LAK predicts that La2Co2I (space group P-6m2, hexagonal) (remark: doubtful: it includes the strain energy of another functional's geometry) has a formation energy per atom of -0.41 eV per atom.